Formula; Space group; System; Theory; Remark; Formation energy [eV]
orthorhombic Ag₃Sb; Pmmn, no. 59; V_Sb× defect, supercell of 32 atoms, under silver-rich conditions; PET-OMat-S (machine-learned potential); -; 0.74
WMo3S4Se4; Pm; neutral S vacancy (site 4 of 4), 24-atom cell, from the pure elements; rev-vdW-DF2; -; 3.41
cubic Cd₃O₄Zn; P-43m, no. 215; V_Cd× defect, 32-atom cell, chemical potentials of the pure elements; GGA-PBE; -; 4.62
rhombohedral AsIn₂P; R3m, no. 160; P_As× defect, 28-atom cell, chemical potentials of the pure elements; GGA-PBE; -; 0.00
trigonal Ca₂HN; P-3m1, no. 164; V_H× defect, 36-atom cell, chemical potentials of the pure elements; GGA-PBEsol; -; 1.06
rhombohedral Li₂O₆TeZr; R3, no. 146; V_O× defect (3-fold site), 40-atom cell, chemical potentials of the pure elements; GGA-PBE; doubtful; 2.82
orthorhombic MgO₃Zn₂; Cmc2₁, no. 36; V_O× defect (site 3 of 3), 24-atom cell, chemical potentials of the pure elements; r²SCAN+D4; doubtful: it includes the strain energy of another functional's geometry; 5.49
vacancy-ordered double perovskite Rb2PtBr6; Fm-3m; neutral Br vacancy, 36-atom cell, from the pure elements; GGA-PBE; -; 1.25
trigonal FeMnNi; P3m1, no. 156; Fe_Mn× defect, 27-atom cell, chemical potentials of the pure elements; GGA-PBEsol; doubtful: the cells may be in different spin or electronic states, so their differences needn't come from the stated change; 0.12
orthorhombic LaN₄Sc₃; Cmmm, no. 65; V_Sc× defect (site 2 of 2), 32-atom cell, chemical potentials of the pure elements; GGA-PBE; -; 9.18
beta-N₄Si₃; -; V_Si× defect, supercell of 28 atoms, under nitrogen-rich conditions; PBE+D3(BJ); doubtful: it includes the strain energy of another functional's geometry; 8.47
In2GaN3; P3m1; neutral Ga vacancy (site 1 of 2), 36-atom cell, from the pure elements; PET-OMat-S+D3(BJ) (machine-learned potential); -; 6.40
MgCd3Zn2Te6; P3m1; neutral Te vacancy (site 6 of 6), 36-atom cell, from the pure elements; GGA-PBE; doubtful: it includes the strain energy of another functional's geometry; 2.49
trigonal AlGa₅Sb₆; P3m1, no. 156; V_Sb× defect (site 1 of 6), 36-atom cell, chemical potentials of the pure elements; MACE-MPA-0 (machine-learned potential); doubtful; 2.53
LaScIr4; F-43m; neutral Sc vacancy, 24-atom cell, from the pure elements; PET-OMAD-S (machine-learned potential); -; 3.03
monoclinic Al₄As₃Ga₄P₅; Cm, no. 8; Hᵢ× defect, 32-atom cell, chemical potentials of the pure elements; TPSS; doubtful: it includes the strain energy of another functional's geometry; 2.03
trigonal CN₅Zr₆; P-3m1, no. 164; V_Zr× defect (site 2 of 3), 36-atom cell, chemical potentials of the pure elements; GGA-PBEsol; -; 3.92
trigonal AlAs₆In₅; P3m1, no. 156; Alᵢ× defect, 36-atom cell, chemical potentials of the pure elements; GGA-PBE; doubtful: it includes the strain energy of another functional's geometry; 2.51
monoclinic O₄SiSn; Pc, no. 7; V_O× defect (site 3 of 4), 24-atom cell, chemical potentials of the pure elements; r²SCAN; -; 3.65
zincblende HgS; -; V_Hg× defect, supercell of 32 atoms, under mercury-rich conditions; DFT-LDA; doubtful: it includes the strain energy of another functional's geometry; 3.14
tetragonal AlCu; P4/mmm, no. 123; V_Cu× defect, (001) biaxial strain ε = +1.5%, 32-atom cell, Cu-rich limit; GGA-PBE; doubtful: it includes the strain energy of another functional's geometry; 0.06
monoclinic HgP₄; P2₁/c, no. 14; V_P× defect (next to 2 P), supercell of 40 atoms, under phosphorus-rich conditions; DFT-LDA; doubtful: it includes the strain energy of another functional's geometry; 1.52
triclinic NbS₃SeW; P1, no. 1; V_S× defect (site 6 of 6), 24-atom cell, chemical potentials of the pure elements; rVV10; -; 3.12
tetragonal Hg₂SSe; P-4m2, no. 115; V_Se× defect, 32-atom cell, chemical potentials of the pure elements; LAK; doubtful: it includes the strain energy of another functional's geometry; 0.21
triclinic Ge₃Si₅Sn₆; P1, no. 1; V_Sn× defect (site 6 of 6), 28-atom cell, chemical potentials of the pure elements; DFT-LDA; doubtful: it includes the strain energy of another functional's geometry; 1.90
Ga3AlO6; R3; neutral Ga vacancy (site 2 of 3), 40-atom cell, from the pure elements; r²SCAN+D4; doubtful: it includes the strain energy of another functional's geometry; 9.83
FeB-type SiTi; Pnma, no. 62; V_Si× defect, supercell of 32 atoms, under silicon-rich conditions; GGA-PBE; -; 2.75
KLiTa2O6; Pmm2; neutral O vacancy (site 3 of 4), 30-atom cell, from the pure elements; GGA-PBE; doubtful: it includes the strain energy of another functional's geometry; 6.24
trigonal GeMg₄O₈Si; P3m1, no. 156; Si_Mg× defect (site 1 of 2), 28-atom cell, chemical potentials of the pure elements; PW91; doubtful: it includes the strain energy of another functional's geometry; 5.30
monoclinic AlGa₄Sb₅; Cm, no. 8; V_Sb× defect (site 5 of 5), 30-atom cell, chemical potentials of the pure elements; PET-OMat-S (machine-learned potential); -; 3.03
rhombohedral Al₂As₅In₃; R3m, no. 160; V_Al× defect (site 2 of 2), 40-atom cell, chemical potentials of the pure elements; DFT-LDA; doubtful: it includes the strain energy of another functional's geometry; 3.48
trigonal GeSi; P3m1, no. 156; V_Ge× defect (site 1 of 4), supercell of 32 atoms, under germanium-rich conditions; GGA-PBEsol; -; 3.20